First-principles data

compound, symmetry, system, method, remark, result
amorphous Ga2O3, -, "O atom (bonded to 2 Ga; 3.78 Å from the defect) at an O vacancy (charge 0; the missing O was bonded to 3 Ga; nearest metals Ga at 1.4 Å, Ga at 1.7 Å, Ga at 2.5 Å, Ga at 3.3 Å and Ga at 3.4 Å)", r2SCAN, such values missed their lab check; a learned potential made the glass, quadrupole coupling C_Q of ¹⁷O 5.47 MHz; field-gradient asymmetry η 0.77
aqueous [Co(C8H4O4)(H2O)5] complex, -, "octahedral, quartet, ligand bound by 1 carboxyl O; ligand, in any protonation state: phthalate", B3LYP-D4/C-PCM with no outer waters, -, O-H bond length of the most positive H 0.971 Å; zero-point energy 604.9 kJ/mol; coordination number of Co 6
monoclinic InAl7N8, Cm, "interstitial molybdenum, ordered alloy", r²SCAN with HSE06 band edges, a lower state may be missing; less sure for a partly filled d or f shell; the host's gap may be too narrow, transition level below conduction band (+1/0) 0.55 eV
the gas-phase protolysis NiClF + HF → NiF2 + HCl, -, -, collision-limit rate theory on ωB97M-V//ωB97X-D3(BJ), "this method missed its lab check on rates; no saddle was found, and the real rate may be far lower", "log10 of an upper bound on the reaction probability per collision (100 °C, high-pressure limit) -6.8; log10 of an upper bound on the reaction probability per collision (200 °C, high-pressure limit) -5.4; log10 of an upper bound on the reaction probability per collision (300 °C, high-pressure limit) -4.5; log10 of an upper bound on the reaction probability per collision (400 °C, high-pressure limit) -3.9"
amorphous Ga-Zn-O with Ga:Zn = 1:1, -, "O atom (bonded to 1 Ga and 2 Zn; 3.42 Å from the defect) at interstitial H (charge +1; as a hydroxyl; nearest metals Ga at 2.4 Å, Zn at 2.4 Å, Ga at 3.0 Å, Zn at 3.1 Å and Zn at 3.5 Å)", r2SCAN, "such values missed their lab check; a learned potential made the glass; the sign means little, as η is near 1", quadrupole coupling C_Q of ¹⁷O 4.29 MHz; field-gradient asymmetry η 0.94
otherwise clean germanium (001)-(2×1) surface, -, "reaction SiCl3* → SiCl2* + Cl* (decomposition of an adsorbed fragment; the group's Cl moves to a surface Ge atom that is two bonds from its site, and its Si atom bonds to a surface Ge atom that is two bonds from its site) at the two atoms of one dimer (Ge-SiCl3 and Ge-Cl), lateral cell area of 2.56 nm²", rev-vdW-DF2//r²SCAN+rVV10, "r2SCAN+rVV10 missed its lab check on barriers; a state with two lone dangling bonds may have a lower, spin-polarized form; the saddle may be that of another motion", activation barrier 1.06 eV; reverse barrier 0.41 eV
H2O2 on bare C-type (bixbyite) Y2O3(111), -, "not dissociated, surface concentration 0.52E14 cm-2", RPBE-D3//r²SCAN+rVV10, "at best metastable, as a reacted form is lower in r2SCAN+rVV10", adsorption energy (negative if bound) -1.11 eV
F in the Cu (fcc) Σ27 (115)[1-10] symmetric tilt grain boundary, -, "solute in place of Cu, solute density per area 3.01 nm⁻²", LAK + Landauer transport, the same calculation in r2SCAN missed its lab check on pure metals' clean boundaries; may depend on the cell's size; the solute changed the boundary's structure; may not be converged; the boundary changed form in its last relaxation, specific resistance added to the clean boundary's 0.228 fΩ m²; specific resistance 0.352 fΩ m²; mean electron reflection probability 28.4 %; Landauer conductance per area 0.8068 ×10¹⁵ S/m²
"O-covered Mo(110) (2×1, 0.5 ML, threefold hollows)", -, "band of the antisymmetric Mo-N stretch of NH bonded to two Mo and N (mixed with the skeletal bend at NH bonded to two Mo and N; one mode per cell) at the reacting site after the step N2H4 → NHNH2* + H* (N2H4 dissociates at a bond to H), A_cell = 1.1 nm²", PBEsol, the product may have lower forms, mean length of the stretching bonds 2.130 Å
zincblende SiGe, -, "phosphorus–boron defect pair (P_Ge–B_Ge), an ordered alloy, charge 0, Cs symmetry, local vibrational mode: the highest of 10", r2SCAN, -, isotope shift of the harmonic wavenumber (¹⁰B in place of ¹¹B at the defect's B) 23.8 cm-1
Ga3AlP4, P-43m, "Pd on Al's site, an ordered alloy", HSE06, less sure for a partly filled d or f shell; a charge may not be stable, transition level above valence band (-2/-3) 2.14 eV; transition level below conduction band (-2/-3) 0.14 eV
reaction Al(CH3CH(CH2)CH3)(iPr-amd)* → Al(iPr-amd)* + CH3CH(CH2)CH3* on Al-terminated Ni2Al3(10-11), -, "iPr-amd: N,N'-diisopropylacetamidinate", r²SCAN+rVV10//rev-vdW-DF2, this method puts whole depositions too far uphill, reaction energy (each species adsorbed separately) 0.39 eV
"bare cubic TaN(100), distorted", -, "surface Ta atom (bonded to 5 N, and to S of the adsorbate; 0.5 Å below the adsorbate-free surface's top heavy atom) beside reacted SOCl2 (split into OS (on Ta) and 2 × Cl (on Ta)), coverage 0.65 per nm²", r²SCAN ΔSCF on r²SCAN+rVV10 geometries, "its lab check passed, but had no case like this; the thin slab distorts; the surface is metastable, as it has a lower form; the slab is probably too thin, so it may be 0.4 eV off; its calibration, in a metal, may not carry over; other products may be lower", "core-level Ta 4f7/2 binding energy (from the Fermi level, calibrated to one measured line) 23.71 eV"
"ring fragment cyclo[CH(SiI3)CHCHCHCH] on Si-terminated ZrSi2(021), axes c < a < b", -, -, optB88-vdW//rev-vdW-DF2, the same calculation in rev-vdW-DF2 missed its lab check, "adsorption energy (negative if bound) -1.75 eV; formation energy (against HI(g), SiH4(g), CH4(g) and H2(g)) 1.97 eV"
Si2CN4, Aea2, Ag on Si's site, r2SCAN, this charge state isn't settled, Bader charge of the Ag atom (defect charge -1) 0.95 e
hydroxylated (-111) face of monoclinic-phase ZrO2 bearing 4.5 bridging OH groups per square nanometer, -, "surface O atom (bonded to H and Zr, and to Si of the adsorbate; 0.1 Å above the adsorbate-free surface's top heavy atom) beside intact adsorbed Si2H6, areal coverage of 0.75 per square nanometer", HSE06 ΔSCF on r²SCAN+rVV10 geometries, "its lab check passed, but had no case like this; a bond of the surface opens", "core-level O 1s binding energy (from the vacuum level of the adsorbate-free surface, calibrated to one measured line) 536.58 eV; core-level O 1s binding-energy shift (relative to the substrate's own line) 1.95 eV"